First-principles data

Calculations on Ag_Mn in cubic MnNi3S4 (P-43m) (1 in 4) with LDA yield an electronic DOS in a window of about ±0.4 eV centered on the Fermi energy of 0.798 states/eV per atom, a spin polarization P close to the Fermi level of 0.39 %, a net spin magnetic moment per cell of 1.407 μ_B and a highest spin magnetic moment among all atomic sites of 0.127 μ_B.
With r2SCAN+SOC, we obtain for In_Nb in hexagonal NbAu2 (P6/mmm) (1 in 9) an electronic DOS in a window of about ±0.4 eV centered on the Fermi energy of 0.432 states/eV per atom.
Calculations on orthorhombic Ti4O (Pmmm) with EV93 yield an electronic DOS in a window of about ±0.4 eV centered on the Fermi energy of 0.704 states/eV per atom.
Calculations on Bi_Se (next to 3 Cu and 1 Ge) in orthorhombic Cu2GeSe3 (Imm2) (1 in 15) with r2SCAN+D3(BJ)-ATM yield an electronic DOS in a window of about ±0.4 eV centered on the Fermi energy of 0.236 states/eV per atom.
With PBEsol, we obtain for a neutral Al vacancy in Cu5AlP (P4/mmm) (28-atom cell) an electronic DOS in a window of about ±0.4 eV centered on the Fermi energy of 0.318 states/eV per atom.
With HSE06, we obtain for hexagonal CaLaPt4In2 (P-6m2) an electronic DOS in a window of about ±0.4 eV centered on the Fermi energy of 0.355 states/eV per atom.
With LDA, we obtain for tetragonal Ru2CuAl3 (P4/nmm) an electronic DOS in a window of about ±0.4 eV centered on the Fermi energy of 0.337 states/eV per atom.
With PBEsol, we obtain for O_B in CrB-type NiB (12.5% O) an electronic DOS in a window of about ±0.4 eV centered on the Fermi energy of 0.392 states/eV per atom.
Calculations on V_Hf⁰ in a sheet of HfZrTaSe6 (36-atom cell) with r2SCAN-L yield an electronic DOS in a window of about ±0.4 eV centered on the Fermi energy of 0.101 states/eV per atom.
With TM, we obtain for monoclinic HfZrTaSi6 (P2) an electronic DOS in a window of about ±0.4 eV centered on the Fermi energy of 0.282 states/eV per atom.
Calculations on cubic K2TiRuO6 (Fm-3m) with r2SCAN yield an electronic DOS in a window of about ±0.4 eV centered on the Fermi energy of 0.425 states/eV per atom.
Calculations on In_Ge (5-fold site) in orthorhombic CaPdPtGe2 (Cmme) (1 in 12) with r2SCAN yield an electronic DOS in a window of about ±0.4 eV centered on the Fermi energy of 0.436 states/eV per atom.
With r2SCAN, we obtain for Pd_Ni (next to 4 Co, 2 Fe, 2 Mn and 4 Ni) in tetragonal MnFeCo2Ni4 (P-4m2) (1 in 16) an electronic DOS in a window of about ±0.4 eV centered on the Fermi energy of 0.661 states/eV per atom, a spin polarization P close to the Fermi level of -52.86 %, a net spin magnetic moment per cell of 50.5 μ_B and a highest spin magnetic moment among all atomic sites of 3.604 μ_B.
Calculations on Nb_W (next to 3 Se and 3 Te) in hexagonal TaW3Se6Te2 (P-6m2) (1 in 9) with r2SCAN-L yield an electronic DOS in a window of about ±0.4 eV centered on the Fermi energy of 0.353 states/eV per atom.
With HSE06+D3(BJ), we obtain for Nb10Se3O (Amm2) an electronic DOS in a window of about ±0.4 eV centered on the Fermi energy of 0.511 states/eV per atom.
With HSE06, we obtain for Ta_Zr in tetragonal YZr2Ga9 (P4/mmm) (1 in 4) an electronic DOS in a window of about ±0.4 eV centered on the Fermi energy of 0.339 states/eV per atom.